Simulation summary

formula; space group; case; theory; remark; result; experimental value
Li3YSc2S3Te3; P31m, trigonal; -; HSE06 hybrid DFT; without LO-TO splitting; top zone-centre optical mode 384 cm-1; -
Y3Sc3RhSi2; P-62m; -; HSE06 hybrid DFT; -; computed bandgap 0.0 eV; -
LaGe2TaO8; I-4m2; -; r2SCAN meta-GGA; -; volume per atom 13 A^3/atom; -
GaTe; R-3m, rhombohedral; under uniaxial strain of +1.5% in the [11-20] direction, other dimensions fixed; HSE06+D3(BJ); -; computed bandgap 0.4 eV; unstrained GaTe (layered, C2/m): band gap 1.8 eV (0 K)
ZnAl2SnO6; R3, rhombohedral; -; HSE06 hybrid DFT; -; computed bandgap 4.5 eV; -
CsKYInCl6; R3, rhombohedral; -; optB88-vdW; -; ΔEf -2.2 eV per atom; -
SrCoZn6; P4/mmm, tetragonal; -; DFT (PBEsol); -; lowest ω_opt(Γ) (< 0 if imaginary) 42.40 cm-1; -
CuNi2AuN; P4/mmm; -; PET-OMat-S (machine-learned potential); -; volume per atom 11 A^3/atom; -
MgZn2O3; I4/mmm, tetragonal; biaxially strained by +1.6% in the (001) plane; DFT (PBEsol); -; "lowest ω_opt(Γ) (< 0 if imaginary) 122.0 cm-1; lattice thermal conductivity at 300 K, averaged over x, y and z 9.269 W/m·K; lattice thermal conductivity κ⊥ (normal to c) at 300 K 9.963 W/m·K; κl,avg (300 K, no isotope scattering) 9.355 W/m·K"; -
BaNbNO2; P4mm, tetragonal; -; PBEsol+DMFT; -; "largest long-lived d-shell local moment in the paramagnetic state 0.039 Bohr magnetons; largest equal-time local magnetic moment of any d shell 1.461 Bohr magnetons"; -
Na2HgSiSe4; I-42m, tetragonal; -; HSE06 hybrid DFT; -; volume per atom 28 A^3/atom; -
Na2HgS2; I4/mmm, tetragonal; -; r2SCAN meta-GGA; -; volume per atom 26 A^3/atom; -
delafossite PdCoO2; -; biaxially strained by -1.2% in the (0001) plane; HSE06 hybrid DFT; -; volume per atom 10 A^3/atom; -
Sr2Rh; Fm-3m, cubic; -; HSE06 hybrid DFT; -; average Fermi velocity 4.148 10⁵ m/s; -
Li2Ga2S3Se; C2, monoclinic; -; SevenNet-0 (machine-learned potential); -; ΔEf -1.0 eV per atom; -
WMoRu5Ag; Amm2, orthorhombic; -; HSE06 hybrid DFT; -; computed bandgap 0.0 eV; -